Simulation summary

Within HSE06 on r2SCAN geometries, an In atom (bonded to 4 O; 2.97 Å from the defect) at an O vacancy (charge +2; the missing O was bonded to 4 In; nearest metals In at 2.3 Å, In at 2.4 Å, In at 2.5 Å, In at 2.8 Å and In at 3.0 Å) in a-InGaO (In:Ga = 2:1) (remark: such values missed their lab check, which had only other elements; a learned potential made the glass) is found to have a ¹¹⁵In nuclear quadrupole coupling constant (C_Q) of 263 MHz.
An In atom (bonded to 6 O; 3.88 Å from the defect) at an O vacancy holding two H (charge 0; as two H on metals; the missing O was bonded to 2 In and 1 Ga; nearest metals Ga at 1.7 Å, In at 2.2 Å, In at 2.2 Å, In at 3.6 Å and Ga at 3.7 Å) in a-InGaO (In:Ga = 1:1) was studied in LAK on r2SCAN geometries (remark: such values missed their lab check, which had only other elements; a learned potential made the glass), where its ¹¹⁵In nuclear quadrupole coupling constant (C_Q) equals -187 MHz.
Within HSE06 on r2SCAN geometries, an In atom (bonded to 5 O; to 6 O without the defect; 2.82 Å from the defect) at interstitial H (charge -1; as a hydroxyl; nearest metals In at 2.4 Å, In at 2.6 Å, In at 2.8 Å, In at 2.8 Å and In at 3.5 Å) in amorphous In-Ga oxide (In:Ga = 3:1) (remark: such values missed their lab check, which had only other elements; a learned potential made the glass; it may ionize in a larger cell; metals trap two of the electrons, and in HSE06 such forms are almost never as stable as charge +1; includes a lasting rearrangement of the glass) is found to have a ¹¹⁵In nuclear quadrupole coupling constant (C_Q) of 178 MHz.
An In atom (bonded to 6 O; 3.89 Å from the defect) at an O vacancy holding one H (charge +1; as H on metal; the missing O was bonded to 2 In and 2 Zn; nearest metals Zn at 2.2 Å, Zn at 2.3 Å, In at 2.3 Å, In at 2.6 Å and In at 3.0 Å) in a-InZnO (In:Zn = 2:1) was studied in HSE06 on r2SCAN geometries (remark: such values missed their lab check, which had only other elements; a learned potential made the glass), where its ¹¹⁵In nuclear quadrupole coupling constant (C_Q) equals 172 MHz.